{"compound": "Ru(dmbd)(CO)3 adsorbed on Ru(0001) precovered with 7.5 CO per nm²", "system": "1.59 nm² cell, dmbd: 2,3-dimethylbutadiene", "method": "optB88-vdW//rev-vdW-DF2", "remark": "the same calculation in rev-vdW-DF2 missed its lab check on clean surfaces; a ligand is bound by another atom than usual; an adsorbed state may be short-lived", "ΔE_ads relative to the clean surface (positive = weaker adsorption) [eV]": 0.53}
{"compound": "Ge(111), with one F on each top Ge atom", "system": "etch step (*Ge)GeF3 + HCl(g) → *GeH + GeClF3(g) (HCl breaking the last Ge-Ge back bond; once the site has reacted with 2 F2), 1.25 nm² cell", "method": "r2SCAN+rVV10", "remark": "this method missed its lab check on barriers; an adsorbed atom starts beneath the surface; other bonds change too", "activation barrier relative to the adsorbed state [eV]": 2.09, "transition-state energy relative to the separated reactants [eV]": 1.78, "reverse barrier height referenced to the adsorbed products [eV]": 1.41, "effective barrier including desorption, defined as the largest rise from any state to a later state [eV]": 2.09}
{"compound": "zinc-blende gallium(III) phosphide", "system": "platinum-on-gallium substitution, total magnetic moment 1 μB for q = -2 and 0 μB for q = -3", "method": "r2SCAN + one-dimensional multiphonon theory with HSE06 coupling", "remark": "such values missed their lab check badly, and real capture can be far faster", "electron capture cross-section σ_n at 300 K via direct multiphonon emission, defect charge q = -2 before capture [cm²]": 1.4e-18}
{"compound": "HfO2/GaAs(110) interface with a nearby arsenic vacancy", "system": "distance into GaAs from interface 1 of 0.9 Å, interface 1 being the upper (110) face of GaAs against HfO2, neighbours 3 Ga + 1 Hf", "method": "HSE06", "remark": "one site in one model; a metastable level; the defect moves or rebonds away from this site; includes a wider rearrangement of the stack; not converged with the cell's size; this method missed its lab check; includes rebonding", "vertical charge transition level above the GaAs VBM (charge -2 → -3) [eV]": 1.23, "Franck-Condon shift in the final state of the -2 → -3 charge transition [eV]": 0.27, "vertical charge transition level above the GaAs VBM (charge -3 → -2) [eV]": 0.68, "Franck-Condon shift in the final state of the -3 → -2 charge transition [eV]": 0.28, "configuration coordinate displacement ΔQ for the -2/-3 transition [amu^½ Å]": 3.8}